Calculated properties

compound; space group; system; theory; result
PScSeZr; #160; neutral phosphorus on the selenium site, 52-atom cell; PBEsol; electronic density of states near the Fermi level (within about 0.4 eV) 0.328 states/eV per atom
Au2MgSc3; #123; -; HSE12s; electronic density of states near the Fermi level (within about 0.4 eV) 0.583 states/eV per atom
Ta2V4FeIr; Pm; -; r2SCAN+rVV10; "electronic density of states near the Fermi level (within about 0.4 eV) 0.703 states/eV per atom; V6FeIr–Ta6FeIr mixing energy (Pm-3 endmembers as reference) 43.29 meV per atom"
Pt3S5Se5Ti2; #156; neutral sulfur on the titanium site (next to 6 S), 45-atom cell; rVV10; electronic density of states near the Fermi level (within about 0.4 eV) 0.310 states/eV per atom